Computed values

formula & space group & case & method & upper cut-off frequency enclosing 50% of the integrated spectral thermal conductivity κ(ω) for 100 nm grains [cm⁻¹] & upper cut-off frequency enclosing 90% of the integrated spectral thermal conductivity κ(ω) for 100 nm grains [cm⁻¹] \\
\hline
CoNi$_{2}$AgF$_{8}$ & Cmmm & T/K = 300 & r²SCAN+U & 88 & 219 \\
SrSiO$_{3}$ & Pna2$_{1}$ & T/K = 300 & r2SCAN meta-GGA & 60 & 417 \\
MgLu$_{2}$Se$_{4}$ & Fd$\bar{3}$m & T/K = 300 & r²SCAN+rVV10 & 44 & 116 \\
PdScLiGe & F$\bar{4}$3m & T/K = 600 & r2SCAN meta-GGA & 73 & 144 \\
SnAu$_{3}$P$_{7}$ & P2$_{1}$/m & T/K = 300 & r2SCAN meta-GGA & 48 & 267 \\
GaLiGeO$_{4}$ & R$\bar{3}$ & T/K = 300 & r2SCAN meta-GGA & 61 & 184 \\
FeRb$_{3}$S$_{3}$ & P2$_{1}$/c & T/K = 300 & r²SCAN+rVV10 & 29 & 96 \\
Ca$_{3}$SrTe$_{4}$ & Cmmm & T/K = 600 & r²SCAN+rVV10 & 57 & 97 \\